First-principles data

Compound	Space group	Theory	Density of states within about 0.2 eV of the Fermi energy [states/eV per atom]
NbWSSe<sub>3</sub>	P3m1, trigonal	GFN1-xTB (tight binding)	0.783